Calculations on a surface Ni atom (bonded to 5 Si, and to Mg of the adsorbate; 0.1 Å below the adsorbate-free surface's top heavy atom) beside intact adsorbed MgCp2 on NiSi(010) (clean surface, Pnma indexing, b = shortest axis) (adsorbate coverage of 0.89 per nm²) with r²SCAN on r²SCAN+rVV10 geometries (remark: the thin slab distorts; the surface is metastable, as it has a lower form; partly dissociated, with a bond stretched by over 18%; at best metastable, as a reacted form is lower) yield a Bader atomic charge q(Ni) in the electronic ground state of -0.58 e and a net Bader charge of the core-ionized nickel atom, core-hole charge included of -0.20 e.
With r²SCAN on r²SCAN+rVV10 geometries, we obtain for a surface Ni atom (bonded to H, 6 Al and 4 Ni, and to Si of the adsorbate; level with the adsorbate-free surface's top heavy atom; one of 2 alike) beside intact adsorbed SiH3(NMe2) on clean NiAl(110) slab (adsorbate coverage of 1.08 per nm²) a Bader atomic charge q(Ni) in the electronic ground state of -1.36 e and a net Bader charge of the core-ionized nickel atom, core-hole charge included of -0.59 e.